Calculated properties

| Compound | Space group | System | Theory | Remark | Result |
|---|---|---|---|---|---|
| Hf6NiTe2 | P31m | - | r²SCAN | - | D(E) averaged from about 0.4 eV below to about 0.4 eV above EF 0.564 states/eV per atom |
| MgBeCd4Zn2Te8 | Cm | - | MACE-MPA-0 (machine-learned potential) | - | incompressibility 39 GPa |
| Cd4ZnSe2Te3 | Imm2, No. 44 | - | Stillinger-Weber (force field) | without LO-TO splitting | highest-frequency Γ mode without LO–TO splitting 265 cm-1 |
| MoAs | P-6m2 | (11-20) surface, 8.3 Å film | HSE06 | - | D(E) averaged from about 0.2 eV below to about 0.2 eV above EF 0.654 states/eV per atom |
| Zr5TaGe4 | P4/m, No. 83 | Si replacing Ge, 1 in 12 | PBEsol | - | D(E) averaged from about 0.4 eV below to about 0.4 eV above EF 0.620 states/eV per atom |
| AgTlO2 | R-3m, No. 166 | (11-20) facet, 8.6 Å film | r²SCAN | - | surface formation energy 0.6 J/m2 |
| ScBiO3 | P2_1/c, No. 14 | (0 0 1) facet, 11.3 Å film | r²SCAN | - | computed Eg^dir 3.457 eV |
| HfFeZn4 | F-43m, No. 216 | Ta replacing Hf, 1 in 4 | r²SCAN | doubtful: the moment doesn't fit the electron count, so bands are partly filled on this k-mesh | net magnetic moment of the simulation cell (spin only) 5.61 μ_B; largest on-site spin moment 2.605 μ_B |
| CmPt2 | Fd-3m, No. 227 | - | PBEsol | - | spin polarisation in the vicinity of the Fermi level -13.38 %; largest on-site spin moment 6.697 μ_B |
| FeIrGa | P-62m | - | PET-OMat-S (machine-learned potential) | - | G_VRH 51.62 GPa; Hill-averaged Young's modulus 139.8 GPa; single-crystal elastic constant C11 259.1 GPa; single-crystal elastic constant C12 164.4 GPa; single-crystal elastic constant C13 89.74 GPa; single-crystal elastic constant C33 247.9 GPa |
| Mg2Cu3P | P6_3/mmc, No. 194 | (10-10) facet, 4.3 Å film | PET-OMat-S (machine-learned potential) | - | surface formation energy 1.1 J/m2 |
| Ta2Si | I4/mcm, No. 140 | Rh replacing Ta, 1 in 16 | HSE06 | - | D(E) averaged from about 0.4 eV below to about 0.4 eV above EF 0.425 states/eV per atom |
| LaRhIn | P-62m, No. 189 | (10-10) facet, 13.1 Å film | r²SCAN+D3(BJ) | - | D(E) averaged from about 0.2 eV below to about 0.2 eV above EF 0.691 states/eV per atom |
| Ca3Sn | P6_3/m, No. 176 | neutral interstitial Ca, 24-atom cell, Ca-rich | r²SCAN+D3(BJ)-ATM+SOC | doubtful: it includes the strain energy of another functional's geometry | E_f 3.2 eV |
| HfNb3C2N2 | Cm, No. 8 | - | OFR2 | - | D(E) averaged from about 0.2 eV below to about 0.2 eV above EF 0.383 states/eV per atom |
| RhPoBr | C2/m, No. 12 | two-dimensional crystal, 1 layer | r²SCAN+rVV10 | doubtful: it includes the strain energy of another functional's geometry | formation enthalpy -0.4 eV atom⁻¹ |
| Ag2Cu7 | C2/m, No. 12 | (1 0 0) facet, 15.6 Å film | r²SCAN | - | surface formation energy 1.4 J/m2 |
| delta-AuSn | P63/mmc | Re substituting for Sn, 1 in 16 | LDA | - | D(E) averaged from about 0.4 eV below to about 0.4 eV above EF 0.447 states/eV per atom; spin polarisation in the vicinity of the Fermi level -4.24 %; largest on-site spin moment 1.667 μ_B |
| In3GaAs3Sb | P1 | neutral As interstitial, 32-atom cell, from the pure elements | r²SCAN | - | E_f 1.9 eV |
| CrPd4 | I4/m, No. 87 | (1 1 0) facet, 12.9 Å film | HISS | not the ground state | D(E) averaged from about 0.2 eV below to about 0.2 eV above EF 0.306 states/eV per atom; spin polarisation in the vicinity of the Fermi level -23.41 %; largest on-site spin moment 3.622 μ_B |
| Cs2Al2P2S | C2/m | (010) surface, 7.9 Å film | WC | - | CBM depth below vacuum 2.2 eV |
| Ba2SnBi2 | Cmc2_1, No. 36 | (1 0 0) facet, 9.4 Å film | r²SCAN+rVV10 | - | valence band maximum below the vacuum level 3.1 eV |
| La2GeI2 | P-3m1 | sheet, 3 layers | PBEsol+D3 | doubtful: the gap is so narrow that the bands may be inverted | electron band mass 0.20 m_0 |
| MgHfNiZn | F-43m, No. 216 | (1 1 0) facet, 11.1 Å film | PBEsol | - | surface formation energy 1.7 J/m2 |
| Cd2Hg3STe4 | Cm, No. 8 | neutral missing Hg atom (site 3 of 3), 30-atom cell, from the pure elements | mBEEF | - | E_f 1.7 eV |
| Y2ZrN3 | P-3m1, No. 164 | (10-10) facet, 11.6 Å film | vdW-DF3-opt2 | - | computed band gap Eg 0.0 eV |
| Ca2Ti3O8 | C2/m, No. 12 | (1 1 0) facet, 5.2 Å film | HISS | - | CBM depth below vacuum 2.9 eV |
| Hf8Sn | I4/mmm, No. 139 | (1 0 1) facet, 7.8 Å film | HISS | - | D(E) averaged from about 0.2 eV below to about 0.2 eV above EF 0.943 states/eV per atom |
| Rb2FeI4 | P21 | Cl substituting for I (site 1 of 4), 1 in 16 | PBEsol | - | net magnetic moment of the simulation cell (spin only) 16 μ_B; largest on-site spin moment 3.295 μ_B |
| MnPdP | P4/nmm | (100) surface, 5.4 Å film | PBEsol+DMFT | - | maximum PM-phase persistent d-shell moment 3.659 μ_B; largest instantaneous d-shell moment m_inst 3.783 μ_B |
| PtNi3Al4 | I4/mmm, No. 139 | Cd replacing Al, 1 in 16 | r²SCAN+SOC | doubtful: it includes the strain energy of another functional's geometry | substitutional energy 1.7 eV |
| bcc V | - | Ti on a lattice site, 1 in 32 | r²SCAN+D3(BJ)-ATM+SOC | - | D(E) averaged from about 0.4 eV below to about 0.4 eV above EF 1.575 states/eV per atom |